1. monoclinic Ca₃WO₆(10-1) with a cubic LiAlSi(110) overlayer: r2SCAN+rVV10 with HSE06 band edges hole barrier from LiAlSi into Ca₃WO₆ 4.08 eV, electron barrier from Ca₃WO₆ into LiAlSi -0.07 eV
2. interface of CdₓZn₁₋ₓO (x = 0.125) with Mg₀.₁₈₇₅Cd₀.₁₂₅Zn₀.₆₈₇₅O, strained to Cd₀.₁₂₅Zn₀.₈₇₅O (0001): HSE06+SOC (remark: this method failed a lab check: barrier for holes) hole barrier from Cd₀.₁₂₅Zn₀.₈₇₅O into Mg₀.₁₈₇₅Cd₀.₁₂₅Zn₀.₆₈₇₅O 0.158 eV